Computed values

Compound	Case	Functional	Remark	log10(rate/s⁻¹) per free site, from the gas at 1 Torr and 25 °C	log10(rate/s⁻¹) per free site, from the gas at 1 Torr and 250 °C	log10(rate/s⁻¹) per free site, from the gas at 1 Torr and 600 °C	log10(k/s⁻¹) from the adsorbed state at 25 °C	log10(k/s⁻¹) from the adsorbed state at 250 °C	log10(k/s⁻¹) from the adsorbed state at 600 °C
bare amorphous HfO2 surface	etch step *HfF + HF(g) → *HfF-F + H (on 1 O), where F is shared with Hf (HF splitting its H-F bond; once the site has reacted with 1 HF), simulation cell with a 1.19 nm² cross-section parallel to the surface	transition-state theory on rev-vdW-DF2//r2SCAN+rVV10	not checked against measurements; one patch of a glass that a learned potential made	4.4	3.5	3.2	6.6	8.9	10.1